DFT results

orthorhombic ordered Ge₀.₅Si₀.₅O₂ in Cmmm, +1% equibiaxial strain in (001) by PBEsol -> electron band mass 0.34 m_0